Q: What does r2SCAN give for the (110) surface of AlCo2Sc6 (space group Immm)?
A: The surface energy γ is 1.39 J/m².

Q: What does r2SCAN give for the (100) surface of Mg26GeSe27 (space group Fm-3m)?
A: The surface energy γ is 0.39 J/m².

Q: What does r2SCAN give for the (010) surface of Al2GaN3 (space group Cm)?
A: The surface energy γ is 2.31 J/m².

Task: estimate the r2SCAN result for the (100) surface of In3Cu3O8 (space group C2/m).
Answer: surface energy γ 1.06 J/m²

Q: What does r2SCAN give for the (310) surface of Cu2Pt5Y3 (space group P4/mbm) (remark: perhaps lowered by a distortion)?
A: The surface energy γ is 1.48 J/m².

Q: What does r2SCAN give for the (213) surface of V3Ta2Si3 (space group I4cm)?
A: The surface energy γ is 2.51 J/m².

Task: estimate the r2SCAN result for the (411) surface of Ca8La (space group I4/mmm).
Answer: surface energy γ 0.54 J/m²

Q: What does r2SCAN give for the (101) surface of Al3Nb2 (space group Fdd2)?
A: The surface energy γ is 1.84 J/m².

Q: What does r2SCAN give for the (112) surface of Li3FeN2 (space group Ibam)?
A: The surface energy γ is 1.22 J/m².

Q: What does r2SCAN give for the (111) surface of Sc5Ge2 (space group C2/c)?
A: The surface energy γ is 1.33 J/m².

Task: estimate the r2SCAN result for the (311) surface of gamma-germanium nitride (remark: may be polar).
Answer: surface energy γ 2.21 J/m²

Q: What does r2SCAN give for the (101) surface of Pt17La27Ge (space group P1)?
A: The surface energy γ is 0.82 J/m².

Task: estimate the PBEsol result for the (100) surface of tetragonal pentamolybdenum trisilicide (space group I4/mcm).
Answer: surface energy γ 2.71 J/m²

Q: What does r²SCAN+rVV10 give for the (0001) surface of Sn2As2Te5 (space group P-3m1)?
A: The surface energy γ is 0.17 J/m².

Task: estimate the r2SCAN result for the (0001) surface of SnCs2Ge3O9 (space group P6_3/m) (remark: perhaps lowered by a distortion).
Answer: surface energy γ 0.98 J/m²

Task: estimate the r2SCAN result for the (001) surface of Ni15Mn4Sb (space group P4/mmm).
Answer: surface energy γ 1.59 J/m²